First-principles data

formula & case & functional & remark & [E(slab + n H$_{2}$O) − E(bare slab) − n E(H$_{2}$O)]/n [eV] \\
\hline
slab model of the antipolar orthorhombic Pbca HfO$_{2}$ (100) surface (free-standing, 6 cation layers) & Miller indices referred to a 10.0 × 5.2 × 5.0 Å cell, 4 H$_{2}$O adsorbed per 26 Å² surface cell on each side & HSE06 on r2SCAN+rVV10 geometries & the same calculation in r2SCAN+rVV10 missed its lab check; the bare film is only metastable & -1.064 \\